{"compound": "gas-phase reaction of RhH(CO)₃ with Si₂H₆ giving the oxidative-addition product RhH(SiH₃)₂(CO)₃", "method": "ωB97X-D3(BJ)", "Rh Hirshfeld charge (product) [e]": 0.15}
{"compound": "Ni3Si", "space_group": "Pm-3m", "system": "Co migration by the vacancy mechanism, on Ni's site, paired with a vacancy of Ni", "method": "PBEsol on r²SCAN geometries", "Co magnetic moment at the saddle point [μB]": 0.3}
{"compound": "near-interfacial V_O in an amorphous La₂O₃/SiO₂ bilayer, both layers amorphous", "system": "3.1 Å from interface 1 on the amorphous La₂O₃ side", "method": "TASK", "remark": "one site in one model; the glass itself may hold the carrier; the same calculation in HSE06 missed its lab check", "Fermi level above the amorphous La₂O₃ VBM at which charge states 0 and -1 have equal formation energy [eV]": 4.08, "Fermi level above the amorphous La₂O₃ VBM at which charge states -1 and -2 have equal formation energy [eV]": 4.77}
{"compound": "SiO2 on Si3N4", "system": "N atom (bonded to 3 Si at 1.85 to 1.87 Å and 1 Se at 1.93 Å; bonded to the added Se; 3.4 Å into the amorphous Si3N4 from the interface) at an N dangling bond (backed by two Si) with Se in place of the N (charge +2; 5.3 Å into the amorphous Si3N4 from the interface) in a stack", "method": "r²SCAN ΔSCF on HSE06 geometries", "remark": "atoms' shifts narrowly missed their lab check; one small model of the interface", "ΔBE (N 1s, same atom, with defect minus without) [eV]": 2.32}
{"compound": "bilayer of GaSe-type GaInS2 (S-In-Ga-S from the bottom) on ZrS2 in AbC AbbA stacking", "system": "atomic planes listed from the bottom, A/B/C for anions, layers strained to share one in-plane unit cell", "method": "optB86b-vdW", "remark": "not checked against measurements", "VBM energy with the top-side vacuum level set to zero [eV]": -6.166, "conduction band edge with respect to the vacuum level above the slab [eV]": -5.033}
{"compound": "an O vacancy with added NH near the interface of orthorhombic HfO2(100) on amorphous SiO2", "system": "0.7 Å into the orthorhombic HfO2 from interface 1", "method": "HSE06", "remark": "one site in one model; a metastable level; the passivant doesn't stay bonded at the defect; its depth differs with its charge; this method missed its lab check", "(+4/+3) charge transition level above the VBM of orthorhombic HfO₂ [eV]": 2.24, "(+3/+2) charge transition level above the VBM of orthorhombic HfO₂ [eV]": 1.94, "(+2/+1) charge transition level above the VBM of orthorhombic HfO₂ [eV]": 2.81}
{"compound": "wurtzite ZnO", "space_group": "P63mc", "system": "Se on O's site, net spin 1 μB at charge +1 and 0 μB at charge 0", "method": "DD-r²SCAN", "(+1/0) level relative to the valence band maximum [eV]": 0.69, "donor ionization energy (+1/0) [eV]": 2.66}
{"compound": "amorphous In2O3", "system": "reaction In-O + H2S → In-SH + H-O of one molecule with one In-O bond, at one 2.32 Å bond picked for a low product, with the attacked In bonded to 5 O, and the leaving O to 4 In at angles of 90°, 105° and 135° to the bond, in the product", "method": "r²SCAN+rVV10", "remark": "a learned potential made the glass; other bonds change too; the molecule falls apart with no barrier", "In···O separation of the attacked centre and the leaving atom [Å]": 3.73, "In(attacked)–S(molecule) distance [Å]": 2.54, "d(S_molecule–H_transferred) [Å]": 2.65, "distance d(O–H) between the leaving and transferred atoms [Å]": 1.00}
{"compound": "excess Sr atom in non-crystalline HfO₂", "system": "q = +2 e, Fermi level in mid-gap, arithmetic mean over the global-minimum sites of the cells", "method": "r²SCAN", "remark": "not checked against measurements; a learned potential made the glass; the glass settled further in some cells", "solution energy referenced to bulk Sr [eV]": -3.47, "solution energy relative to a free strontium atom [eV]": -5.30}
{"compound": "TS of the ligand exchange WO₂Cl₂(g) + SiF₄(g) → WO₂ClF(g) + SiClF₃(g)", "system": "S = 0 pathway", "method": "ωB97X-D3(BJ)", "distance between the W and Cl atoms of the bond being broken [Å]": 2.42, "Mayer bond order of the breaking W–Cl bond": 0.63, "distance between the Si and F atoms of the bond being broken [Å]": 1.75, "Mayer bond order of the breaking Si–F bond": 0.73, "d(W–F) of the forming bond [Å]": 2.19, "MBO of the forming W–F bond": 0.29}
{"compound": "wurtzite GaN", "system": "Pᵢ, neutral defect, S = 1/2, concentration 1 × 10²⁰ cm⁻³, directionally averaged", "method": "r²SCAN + T-matrix and Boltzmann transport", "remark": "this method missed its lab check; leaves out scattering by the defect's spin or reorientation", "phononic thermal conductivity k_ph at 200 K [W m⁻¹ K⁻¹]": 141, "phononic thermal conductivity k_ph at 400 K [W m⁻¹ K⁻¹]": 79.0, "phononic thermal conductivity k_ph at 600 K [W m⁻¹ K⁻¹]": 58.2}
{"compound": "amorphous SiBCN network in which 8% of the atoms are hydrogen (simulation cell Si₂₈B₂₄N₅₄C₈H₁₀)", "system": "reaction Si-N + CH3OH → Si-OCH3 + H-N of one molecule with one Si-N bond, for the bond that gave the lowest TS in the search", "method": "PBE0-D3(BJ) on r²SCAN+rVV10 geometries", "remark": "barely checked against measurements; the glass is a bond-switching model; this glass's gap and easiest reactions may be those of defects; probably about 0.2 eV too low, to judge by coupled cluster on molecules", "transition-state energy above the molecule's lowest state beside the bond [eV]": 0.43}
{"compound": "4H-SiC", "space_group": "P63mc", "system": "Al on C's site, 4H polytype, hexagonal (h) C site, charge +4, 1 unpaired electron, Al relaxed off the site, like an interstitial beside a vacancy, no free-carrier scattering, 1e20 defects/cm³", "method": "PBEsol (partly with r²SCAN force constants) + T-matrix and Boltzmann transport", "remark": "the same calculation in r2SCAN missed its lab check on dopants that give free carriers; leaves out scattering by the defect's spin or reorientation; rough, as its electronic state depends on the k-points; sensitive to a small gap between the defect's levels", "mean phonon-defect scattering rate τ⁻¹ at 2 THz from the mass perturbation V_M alone [ns⁻¹]": 0.024, "mean phonon-defect scattering rate τ⁻¹ at 3 THz from the mass perturbation V_M alone [ns⁻¹]": 0.13, "mean phonon-defect scattering rate τ⁻¹ at 4 THz from the mass perturbation V_M alone [ns⁻¹]": 0.45, "mean phonon-defect scattering rate τ⁻¹ at 6 THz from the mass perturbation V_M alone [ns⁻¹]": 3.3, "mean phonon-defect scattering rate τ⁻¹ at 8 THz from the mass perturbation V_M alone [ns⁻¹]": 18, "mean phonon-defect scattering rate τ⁻¹ at 12 THz from the mass perturbation V_M alone [ns⁻¹]": 9.8}
{"compound": "amorphous In-Ga-Zn oxide (In:Ga:Zn = 1:2:1)", "system": "O atom (bonded to 1 In, 1 Ga and 1 Zn; 3.17 Å from the defect) at interstitial H (charge -1; as a hydroxyl; nearest metals Zn at 2.2 Å, Ga at 2.2 Å, In at 2.7 Å, Zn at 2.8 Å and Ga at 3.1 Å)", "method": "LAK on r²SCAN geometries", "remark": "such values missed their lab check; a learned potential made the glass; metals trap two of the electrons, and in HSE06 such forms are almost never as stable as charge +1", "C_Q(¹⁷O) [MHz]": 5.00}
{"compound": "ZrO₂(001) (monoclinic, clean surface)", "system": "ordered monolayer of the alcohol C12H26O (R-OH → RO* + H*, R = dodecyl, H* on a surface anion), 1-molecule cell, 3.73 molecules/nm²", "method": "BEEF-vdW on rev-vdW-DF2 geometries", "remark": "not checked against measurements; the surface may rebuild to a lower form", "monolayer formation energy per molecule from the uncoated substrate and the vapor (negative values favorable) [eV]": -2.12}
{"compound": "dissociation of adsorbed HCOOH to adsorbed HCOO and H on Rh(111) with 1.3 preadsorbed acetylacetonate ligands per nm²", "system": "1.57 nm² cell, acac: acetylacetonate", "method": "harmonic transition-state theory on RPBE//rev-vdW-DF2", "remark": "any barrier to entering the layer is left out", "base-10 logarithm of the reaction probability per incident gas molecule at 300 °C, if not blocked by the layer": -5.5}